{"compound": "OH-terminated α-cristobalite SiO₂(101) with 4.9 OH nm⁻² as single silanols", "system": "reaction O-WF3(OH)2* + H2O → O-WF2(OH)3* + HF (co-reactant's ligand exchange; following O-H* + WF6 → O-WF5* + HF and then O-WF5* + H2O → O-WF4(OH)* + HF and then O-WF4(OH)* + H2O → O-WF3(OH)2* + HF; the grafted W is bonded to one O of the surface), 1.63 nm² cell", "method": "HSE06-D3(BJ)//r²SCAN+rVV10", "remark": "r2SCAN+rVV10 missed its lab check on barriers; a higher saddle may lie on the way", "energy barrier relative to the adsorbed reactants [eV]": 1.19, "E(TS) − E(separated reactants) [eV]": 0.37, "reverse activation energy relative to the adsorbed products [eV]": 0.54, "overall energy barrier including desorption (largest rise from any state to a subsequent one) [eV]": 1.20}